First-principles data

Crystal, Case, Functional, Remark, out-of-plane separation Δz between the film's outermost cations and the electrode's terminating plane [Å], Buckling Δz of the first electrode plane [Å], Areal Bader charge density of the nearer half of the electrode [e/nm²], ⟨q_Bader⟩ of the film's outermost F atoms [e], ⟨q_Bader⟩ of the film's outermost O atoms [e], Greatest out-of-plane protrusion of the film's F atoms past its interfacial cation layer [Å]
shorted metal-ferroelectric-metal structure of Pca2_1 Hf0.5Zr0.5O2(111) with Ru(0001) as top and bottom electrodes, "6 cation planes thick, ordered alloy, hcp Ru strained to fit the film, abrupt single-domain model, polarization counted from cubic fluorite, with 1/2 F added for each outermost cation at its top interface, polarized toward the top interface, at the interface that the polarization points toward", r2SCAN+rVV10, not checked against measurements; the film reconstructed here, 3.02, 0.19, 1.45, -0.78, -1.25, 1.07